According to r²SCAN+rVV10, the reaction SH* → S* + H* (decomposition of an adsorbed fragment; the group's H moves to a surface Ge atom that is bonded to its site, and its S atom bonds to a surface Ge atom that is two bonds from its site) at neighbouring atoms of two dimers in one row (Ge-SH and Ge-H) on clean Ge(001)-(2×1) apart from the reaction site (slab model with a 2.56 nm² lateral cell) (remark: a state with two lone dangling bonds may have a lower, spin-polarized form) has a ZPE correction to the reaction energy of 0.00 eV. According to r²SCAN+rVV10, the etch step F2(g) → F (on the site's neighbour Si) + F (on the site's own Si), with the surface's Si-Si parted (the first reaction of F2 near the Si-Si dimer bond of (*Si)2(*SiH)SiH; doped with As; As in place of a subsurface Si, two bonds from the site) on Si(100)(2×1) with two H atoms per dimer (one on each Si) (simulation box with 1.18 nm² in-plane area) (remark: a state is metallic, and so sensitive to the k-mesh; for very heavy doping, and the dopant's effect is uncertain by about 0.1 eV) has a zero-point energy correction to the reaction energy relative to the separated reactants of 0.08 eV. According to r²SCAN+rVV10, the reaction Si-O + HCl → Si-Cl + H-O of one molecule with one Si-O bond in amorphous-phase Zn2SiO4 (for a representative 1.65 Å bond between the Si under attack (bound to 4 O) and the leaving-group O (bound to 1 Si and 2 Zn, at 117° and 134° to the bond)) (remark: a learned potential made the glass; other bonds change too; the molecule splits at another bond first; the attacked bond doesn't fully break) has a zero-point contribution to the energy of reaction (referenced to the isolated molecule and pristine glass) of 0.14 eV. At the r²SCAN+rVV10 level, the etch step ClF3(g) → Cl (on 3 Ni) + 3 F (each on 3 Ni) (ClF3 breaking its Cl-F bond) on adsorbate-free Ni(111) (periodic surface cell, 0.83 nm² in area) shows a ZPE correction to the reaction energy (separated reactants → product) of 0.00 eV. According to r²SCAN+rVV10, the reaction O-H* + O-Ta(NtBu)(NEt2)2* → (O)2Ta(NtBu)(NEt2)* + HNEt2 (later ligand exchange; following O-H* + Ta(NtBu)(NEt2)3 → O-Ta(NtBu)(NEt2)2* + HNEt2; the grafted Ta is bonded to one O and one OH of the surface) on hydroxyl-terminated hexagonal La2O3(0001) with a surface OH density of 10.0 nm⁻² (slab model with a 1.20 nm² lateral cell) (remark: may be largely strain; other bonds change too) has a change in zero-point energy on reaction to the separated products of 0.06 eV. At the r²SCAN+rVV10 level, the ligand transfer F* + HI → I* + HF, which hands I to a top Ga atom (originally bonded to 5 F) on (01-12) GaF3 at the fivefold site (periodic surface cell, 2.01 nm² in area) (remark: the product has a lower form) shows a ZPVE correction to ΔE_rxn (separated products relative to separated reactants) of 0.05 eV. According to r²SCAN+rVV10, the reaction O-H* + O-AlBr2* → (O)2AlBr* + HBr (later ligand exchange; following O-H* + AlBr3 → O-AlBr2* + HBr; the grafted Al is bonded to one O and one OH of the surface) on amorphous SiO2 with 4.1 OH per nm² (1.45 nm² cell) (remark: one patch of a glass that a learned potential made; other bonds change too) has a change in zero-point energy on reaction to the separated products of -0.15 eV. According to r²SCAN+rVV10, the reaction PH3(g) → PH2* + H* (dissociative adsorption; PH2 goes to the Ga adatom and H to the N rest atom) at an adatom and the nearest rest atom (bare Ga and bare N) on clean (2×2)-reconstructed GaN(000-1) with gallium adatoms (slab model with a 1.05 nm² lateral cell) has a ZPE correction to the reaction energy, separated reactants → product of 0.15 eV. At the r²SCAN+rVV10 level, the reaction Si-O + HF → Si-F + H-O of one molecule with one Si-O bond in amorphous-phase La2Si2O7 (for cleavage of an individual 1.63 Å Si–O bond chosen for a low-lying transition state, target Si bearing 4 O, departing O shared by 1 Si and 2 La at 94° and 133° to that bond) (remark: a learned potential made the glass; other bonds change too; the molecule splits at another bond first; the attacked bond doesn't fully break) shows a zero-point contribution to the energy of reaction (referenced to the isolated molecule and pristine glass) of 0.11 eV. At the r²SCAN+rVV10 level, the etch step *NH2 + *NH → *N + NH3(g) (NH3 forming from NH2 and a neighbouring NH; once the site has reacted with 3 HCl) on unpassivated ZrN(100) surface (periodic surface cell, 1.36 nm² in area) (remark: its electronic state is in doubt; the initial surface may have a lower form) shows a zero-point vibrational energy correction to the reaction energy, final state the separated products of -0.07 eV. At the r²SCAN+rVV10 level, the etch step F(g) → F (on its neighbour Ge), with none of the surface's bonds parted (the first reaction of F• near the Ge-Ge back bond of (*Ge)(*Si)GeF2; once the site has reacted with 1 F2) on Si0.5Ge0.5(100)-2×1 capped with one F per dimer atom (near the site: one Ge atom starts bonded to Si at 2.37, Ge at 2.43, Ge at 2.44, Ge at 2.45 Å, 1.22 nm² cell) (remark: its electronic state is in doubt; one random arrangement of the alloy) shows a ZPE correction to the reaction energy (separated reactants → product) of 0.03 eV. At the r²SCAN+rVV10 level, the reaction O-H* + BCl3 → O-BCl2* + HCl (first ligand exchange) on (-111) surface of monoclinic HfO2, hydroxylated with 2.3 terminal and 2.3 bridging OH per nm² (simulation box cross-sectional area: 1.31 nm2) shows a ZPE contribution to ΔE_rxn (separated products relative to separated reactants) of -0.10 eV. According to r²SCAN+rVV10, the reaction 2 Sb (top layer) → Sb2(g) + a dimer vacancy (desorption of a group V dimer) at the two atoms of one dimer (bare Sb and bare Sb) on clean Si(001)-2×1 terminated by a monolayer of Sb (slab model with a 2.36 nm² lateral cell) (remark: for the first to leave a perfect terrace) has a change in zero-point energy on reaction to the separated products of -0.07 eV. According to r²SCAN+rVV10, the reaction Y-O + HBr → Y-Br + H-O of one molecule with one Y-O bond in amorphous-phase Y2O3 (for one 2.45 Å Y–O linkage taken as typical, its attacked Y having 7 bonds to O and its outgoing O bridging 4 Y at 88°, 91° and 141° to the linkage) (remark: a learned potential made the glass; other bonds change too; the molecule falls apart with no barrier; the attacked bond doesn't fully break) has a zero-point contribution to the energy of reaction (referenced to the isolated molecule and pristine glass) of 0.17 eV. According to r²SCAN+rVV10, the reaction Sn-O + NH3 → Sn-NH2 + H-O of one molecule with one Sn-O bond in amorphous-phase ZnSnO3 (for cleavage of an individual 1.96 Å Sn–O bond chosen for a low-lying transition state, target Sn bearing 5 O, departing O shared by 1 Sn and 2 Zn at 110° and 112° to that bond) (remark: a learned potential made the glass; other bonds change too; the attacked bond doesn't fully break; includes a lasting rearrangement of the glass) has a zero-point contribution to the energy of reaction (referenced to the isolated molecule and pristine glass) of 0.13 eV. At the r²SCAN+rVV10 level, the ligand transfer O* + NbCl5 → O-NbCl4* + Cl*, which hands Cl to a top Ga atom (originally bonded to 3 O) on pristine β-Ga2O3(010) (periodic surface cell, 1.37 nm² in area) (remark: includes a rearrangement of the surface; the surface is metastable, as it has a lower form) shows a ZPE correction to the reaction energy (separated reactants → product) of 0.04 eV. According to r²SCAN+rVV10, the ligand transfer F* + AlCl(CH3)2 → CH3* + AlFCl(CH3), which hands CH3 to a top Hf atom (originally bonded to 6 F; already with 2 CH3 in place of as many F) on (100) surface of HfF4 (periodic surface cell, 1.52 nm² in area) (remark: other bonds change too; the product has a lower form) has a ZPVE correction to ΔE_rxn (separated products relative to separated reactants) of 0.00 eV. At the r²SCAN+rVV10 level, the etch step CCl4(g) → CCl3 (near the surface, with no covalent bond to it) + Cl (on 1 Sn), where the CCl3 is held as a cation (CCl4 breaking its C-Cl bond) on bare (110) surface of rutile SnO2 (simulation box with 1.29 nm² in-plane area) (remark: sensitive to the slab's thickness; the product is barely a minimum) shows a zero-point energy correction to the reaction energy relative to the separated reactants of 0.02 eV. At the r²SCAN+rVV10 level, the reaction Ta-O + HBr → Ta-Br + H-O of one molecule with one Ta-O bond in amorphous Ta2O5 (at one 1.93 Å bond picked as typical, with the attacked Ta bonded to 5 O, and the leaving O to 2 Ta at an angle of 135° to the bond) (remark: a learned potential made the glass; other bonds change too; the molecule falls apart with next to no barrier; the attacked bond doesn't fully break; includes a lasting rearrangement of the glass) shows a zero-point contribution to the energy of reaction (referenced to the isolated molecule and pristine glass) of 0.16 eV. According to r²SCAN+rVV10, the reaction Nb-O + HF → Nb-F + H-O of one molecule with one Nb-O bond in amorphous-phase Nb2O5 (attack on Nb bonded to 5 O, cleaving one 1.88 Å bond to O that bridges 2 Nb at 99°, site chosen for low product energy) (remark: a learned potential made the glass; other bonds change too; the molecule splits at another bond first; the attacked bond doesn't fully break) has a zero-point contribution to the energy of reaction (referenced to the isolated molecule and pristine glass) of 0.11 eV. At the r²SCAN+rVV10 level, the etch step (*N)2(*NH)SiBr + HCl(g) → (*N)2SiBrCl···*NH2 (HCl adding across the Si-N back bond (to *NH)) on β-Si3N4(0001) with NH2 and NH coverages of 6.0 and 6.0 nm⁻² (simulation box with 1.50 nm² in-plane area) (remark: other bonds change too) shows a zero-point energy correction to the reaction energy relative to the separated reactants of 0.16 eV. At the r²SCAN+rVV10 level, the etch step HF(g) → F (on 1 Cu) + H (on 1 O), with the surface's Cu-Cu, Cu-Cu and Cu-Cu formed, and Cu-Cu, Cu-Cu, Cu-Cu, Cu-Cu, Cu-Cu and Cu-Cu parted (HF splitting its H-F bond, starting over Cu and O) on Cu2O(111) (clean surface) (simulation box with 1.24 nm² in-plane area) (remark: the starting surface has a lower form; the surface is metastable, as it has a lower form) shows a zero-point energy correction to the reaction energy relative to the separated reactants of 0.10 eV. At the r²SCAN+rVV10 level, the reaction Si-N + HBr → Si-Br + H-N of one molecule with one Si-N bond in amorphous-phase Si4O5N2 (one scissile bond of 1.62 Å selected for a low-lying transition state, with 4 N around the target Si and 2 Si around the leaving N, whose other bond is at 142° to it) (remark: a learned potential made the glass; the attacked bond doesn't fully break) shows a zero-point contribution to the energy of reaction (referenced to the isolated molecule and pristine glass) of 0.17 eV. According to r²SCAN+rVV10, the etch step *NH2 + *NH → *N + NH3(g) (NH3 forming from NH2 and a neighbouring NH; once the site has reacted with 3 HF) on unpassivated TiN(100) surface (periodic surface cell, 1.16 nm² in area) (remark: the initial surface may have a lower form; the reference surface relaxed to a lower form) has a zero-point vibrational energy correction to the reaction energy, final state the separated products of -0.08 eV. According to r²SCAN+rVV10, the ligand transfer F* + AlCl(CH3)2 → Cl* + AlF(CH3)2, which hands Cl to a top Al atom (originally bonded to 5 F; already with 2 Cl in place of as many F) on surface site with coordination number 5 on α-AlF3(01-12) (periodic surface cell, 1.92 nm² in area) (remark: other bonds change too; the ligand ends on another atom) has a ZPVE correction to ΔE_rxn (separated products relative to separated reactants) of -0.03 eV. According to r²SCAN+rVV10, the ligand transfer F* + AlCl2(CH3) → Cl* + AlFCl(CH3), which hands Cl to a top Al atom (originally bonded to 3 O and 3 F) on fluorinated α-Al2O3(0001), with 15.3 F per nm² (1.37 nm² cell) (remark: a surface atom is also pulled from its site; the product has a lower form) has a ZPVE correction to ΔE_rxn (separated products relative to separated reactants) of -0.02 eV. At the r²SCAN+rVV10 level, the etch step (*Cl)2(*PH)GaCl → the surface without it + GaCl3(g) (GaCl3 leaving; once the site has reacted with 3 HCl) on bare GaP(110) (1.25 nm² cell) shows a zero-point vibrational energy correction to the reaction energy, final state the separated products of -0.05 eV. According to r²SCAN+rVV10, the reaction Si-Si + CH3OH → Si-OCH3 + H-Si of one molecule with one Si-Si bond in silicon (amorphous, hydrogenated, 10 at.% H, cell formula H12Si108) (single site chosen for low TS energy: bond length 2.47 Å, attacked Si bound to 4 Si, leaving Si bound to 4 Si at 102°, 104° and 135° to the reacting bond) (remark: a learned potential made the glass; some cells of the glass have a lower form) has a zero-point contribution to the energy of reaction (referenced to the isolated molecule and pristine glass) of -0.01 eV. According to r²SCAN+rVV10, the ligand transfer F* + NbCl5 → Cl* + NbFCl4, which hands Cl to a top Zn atom (originally bonded to 5 F) on ZnF2(110) (1.65 nm² cell) (remark: the product has a lower form) has a ZPVE correction to ΔE_rxn (separated products relative to separated reactants) of 0.00 eV. According to r²SCAN+rVV10, the etch step *TiBr + HBr(g) → *TiBr-Br + H (on 1 O) (HBr splitting its H-Br bond; once the site has reacted with 1 HBr) on pristine tetragonal SrTiO3(001) with TiO2 termination (periodic surface cell, 1.21 nm² in area) (remark: other bonds change too) has a ZPE correction to the reaction energy (separated reactants → product) of 0.16 eV. According to r²SCAN+rVV10, the reaction Ta-N + HBr → Ta-Br + H-N of one molecule with one Ta-N bond in amorphous-phase Ta3N5 (for one 2.04 Å Ta–N linkage taken as typical, its attacked Ta having 5 bonds to N and its outgoing N bridging 4 Ta at 97°, 98° and 140° to the linkage) (remark: a learned potential made the glass; other bonds change too; the molecule splits at another bond first; the attacked bond doesn't fully break) has a zero-point contribution to the energy of reaction (referenced to the isolated molecule and pristine glass) of 0.15 eV. According to r²SCAN+rVV10, the reaction W-O + HCl → W-Cl + H-O of one molecule with one W-O bond in amorphous WO3 (at one 1.7 Å bond picked for a low transition state, with the attacked W bonded to 5 O, and the leaving O to 1 W) (remark: a learned potential made the glass; other bonds change too; its cells are open ones, with large voids; the attacked bond doesn't fully break) has a zero-point contribution to the energy of reaction (referenced to the isolated molecule and pristine glass) of 0.12 eV.